r²SCAN ΔSCF on r²SCAN+rVV10 geometries predicts that a surface W atom (bonded to 10 W, and to Cl and Si of the adsorbate; 0.1 Å above the adsorbate-free surface's top heavy atom; one of 5 alike) beside reacted Si2Cl6 (split into ClSi (on W), Cl2Si (on W) and 3 × Cl (on W)) on W(110) (clean surface) (coverage = 0.88/nm2) (remark: its lab check passed, but had no case like this; other products may be lower) has a core-level W 4f7/2 binding energy (from the Fermi level, calibrated to one measured line) of 31.32 eV, a core-level W 4f7/2 binding-energy shift (relative to the substrate's own line) of -0.07 eV, an initial-state part of the W 4f7/2 shift (relative to the substrate's own line) of 0.08 eV and a final-state (screening) part of the W 4f7/2 shift (relative to the substrate's own line) of -0.15 eV.